r²SCAN+rVV10 predicts that Rh_W point defect in suspended monolayer 2H-WSe2 (remark: not checked against measurements) has a charge-neutral formation energy from face-centered cubic rhodium and body-centered cubic tungsten of 2.80 eV.
r²SCAN+rVV10 predicts that Os_Mo point defect in suspended monolayer 2H-MoS2 (remark: a lower bound, as the guest's own compounds aren't counted; not checked against measurements) has a formation enthalpy of the neutral defect, ΔHf(q = 0), Mo-rich, Os chemical potential set by hcp Os of 3.44 eV and a formation enthalpy of the neutral defect, ΔHf(q = 0), S-rich, Os chemical potential set by hcp Os of 0.66 eV.